With hybrid DFT (HSE06), we obtain for tetragonal thulium pyrogermanate a formation energy from the elements of -2.75 eV/atom.
With DFT (r2SCAN), we obtain for Ag3Zn4 (P63/m) a modulus of rigidity (G) of 31 GPa and a Young's modulus of 85 GPa.